First-principles data

r2SCAN gives RaCu2GeSe2S2 (P3121) a bulk modulus B of 55 GPa.
r2SCAN predicts that Mg7Nb18O36 (Pm) has a calculated E_gap of 0.00 eV.
r2SCAN predicts that Ni6Sc3Si2 (Im-3m) has a magnetization M of 0.00 μ_B/atom.
r2SCAN+rVV10 predicts that Ac3BiS3 (Cc) has a magnetization M of 0.00 μ_B/atom.
r2SCAN gives B4Be2Ta3(001) surface (C2/m) (remark: on the Be side of (001), O next to Be and Ta, H to Ta) an activation barrier E_a for H2O(ads) dissociation calculated with the r2SCAN functional of 0.21 eV and a r2SCAN TS energy for H2O dissociation relative to the gas-phase molecule and clean surface of -0.63 eV.
r2SCAN+rVV10 predicts that BaBr2CdF4Tl2 (P4/nmm) has a crystallographic density D_x of 6.75 g cm⁻³, a ΔE vs. competing phases of 79 meV per atom and a cohesive energy E_c of 3.78 eV/atom.
r2SCAN+rVV10 gives V2W8Mo2O35 (P-1) a modulus of rigidity of 60 GPa and a tensile modulus of 153 GPa.
revTPSS predicts that GaIn2N2Ni7 (Amm2) has a crystallographic density D_x of 8.96 g cm⁻³ and a DOS(E_F) of 0.34 per eV per atom.
r2SCAN predicts that TiCu6Ga6 (Immm) has a crystallographic density D_x of 7.95 g cm⁻³, a ΔE vs. competing phases of 6 meV per atom, a cohesive energy E_c of 3.67 eV/atom and a DOS(E_F) of 0.24 per eV per atom.
r2SCAN+U predicts that FeGaInO4 (P2/m) has a bulk modulus B of 172 GPa.
r2SCAN gives Li9Mg8Ni2 (Cmmm) a formation enthalpy of -0.02 eV/atom.
r2SCANh gives Cu2K4STe2 (C2/c) a formation enthalpy of -0.93 eV/atom.
G₀W₀@r2SCAN (with r2SCAN's spin-orbit coupling added) gives LiORb (P4/nmm) a calculated lowest direct energy gap at the G0W0 level including spin–orbit interaction of 4.12 eV and a calculated direct QP gap minus fundamental QP gap (G_0W_0, SOC included) of 0.00 eV.
r2SCAN+rVV10 gives F2Ga6O10Sn(010) surface (Cm) a semilocal EA of 4.93 eV and a semi-local DFT ionization potential (IP) of 7.60 eV.
r2SCAN predicts that LiPd3 (Pm-3m) has a formation enthalpy of -0.25 eV/atom.
the study of a defect (r2SCAN+rVV10, along one configuration coordinate) predicts that a Rb atom occupying a Sr lattice site (RbSr) in BrPSr2 (R-3m) has a width of the acceptor-related luminescence band at room temperature of 0.32 eV and a Huang–Rhys parameter S of the defect center of 14.6.
r2SCAN predicts that HoIr2Si2 (P4/nmm) has an average volume per atom of 16.4 Å³/atom.
HSE06 gives CsAlAs2Se5 (P1) a calculated E_g (direct) of 2.62 eV and a calculated energy gap including spin-orbit interaction of 2.22 eV.
HSE06 predicts that Be2MgTe4Zn (P21) has a p-type Fermi surface complexity factor calculated with the HSE06 hybrid functional of 0.9, a smallest eigenvalue of the HSE06 hole effective mass tensor of 0.38 m_0, a maximum effective mass of holes over all directions with the HSE06 hybrid functional of 0.96 m_0, a HSE06 minimum direct VB1–VB2 splitting near the VBM of 0.05 eV, an assured hole complexity factor calculated with the HSE06 hybrid functional of 0.9 and an assured hole DOS mass m_dh calculated with the HSE06 hybrid functional of 0.50 m_0.
r2SCAN predicts that CsNb8O14 (C2/m) has an average volume per atom of 12.6 Å³/atom.
r2SCAN gives NNd5Se4(211) surface (P21/m) a non-dissociative NH3 adsorption energy with the r2SCAN functional of -0.83 eV.
r2SCAN predicts that sodalite-type Mg4N12P6S has a crystallographic density D_x of 2.83 g cm⁻³, a ΔE vs. competing phases of -99 meV per atom and a cohesive energy E_c of 4.82 eV/atom.
r2SCAN predicts that BiRh2Te3 (P21/m) has an average volume per atom of 25.1 Å³/atom.
derived from r2SCAN, and from the RPA on the lowest face (on RPBE's orbitals, with r2SCAN's relaxation) gives anti-Ruddlesden–Popper Ca4As2O (I4/mmm) a RPA Griffith toughness of 0.4 MPa √m.